Computed values

## Y2RhGa6 (space group P-3), neutral N interstitial, 27-atom cell, from the pure elements
PET-MAD-S 1.6 (machine-learned potential) results
E_f: 0.05 eV

## SrBeSbH (space group P3m1)
GGA-PBEsol results
elastic-constant Debye temperature TD: 365.2 K

## SnGe8C (space group R3m)
r2SCAN+rVV10 results
remark: doubtful: it includes the strain energy of another functional's geometry
heat of formation: 0.33 eV atom⁻¹

## GaRh3 (space group #221), (111) facet, 10.9 Å slab
DFT-LDA results
computed band gap: 0.00 eV

## RuV7 (space group #139), (100) facet, 4.2 Å slab
r2SCAN meta-GGA results
electronic DOS in a window of about ±0.2 eV centered on the Fermi energy: 1.663 states/eV per atom

## SnCa2GeSe4 (space group #10), neutral vacant Se site (next to 3 Ca, 1 Ge and 2 Sn), vs. pure elements, 32 atoms/cell
r2SCAN+rVV10 results
remark: doubtful: it includes the strain energy of another functional's geometry
E_f: 3.04 eV

## Pt2Si3 (space group P63/mmc), (10-10) surface, 13.5 Å film
GGA-PBEsol results
work function Φ: 4.97 eV

## RhZr6As2 (space group #157), neutral N interstitial, supercell size: 27 atoms
r2SCAN meta-GGA results
electronic DOS in a window of about ±0.4 eV centered on the Fermi energy: 0.620 states/eV per atom

## La2MgGeO6 (space group #148), substitutional As impurity at the O site, on 1 of 18 sublattice sites
optB88-vdW results
remark: doubtful: it includes the strain energy of another functional's geometry
substitution energy E_sub: 8.00 eV

## Al2Mo2B7C (space group #1), mid pair
r2SCAN meta-GGA results
electronic DOS in a window of about ±0.4 eV centered on the Fermi energy: 0.249 states/eV per atom
pair interaction energy (negative = attractive): -0.031 eV

## FeLiCs2Cl6 (space group #225), (110) facet, 7.1 Å slab
HSE06 hybrid DFT results
remark: not the ground state
valence band maximum below the vacuum level: 7.70 eV

## NbLi5O5 (space group #15), neutral vacant Li site (site 1 of 3), supercell size: 44 atoms
GGA-PBEsol results
total magnetic moment per cell: 1 μB
largest single-site spin moment (m_max): 0.192 μB

## Au4GeBi2 (space group #11), neutral Ge self-interstitial, supercell size: 28 atoms
r2SCAN meta-GGA results
electronic DOS in a window of about ±0.4 eV centered on the Fermi energy: 0.362 states/eV per atom

## TiVAl2 (space group P4/mmm), (110) surface, 5.8 Å film
GGA-PBEsol results
surface energy σ: 1.90 J m-2

## Ag3SeF2 (space group #71)
r2SCAN meta-GGA results
electronic DOS in a window of about ±0.2 eV centered on the Fermi energy: 0.251 states/eV per atom

## GaAgSr2 (space group #123)
r2SCAN meta-GGA results
electronic DOS in a window of about ±0.4 eV centered on the Fermi energy: 0.666 states/eV per atom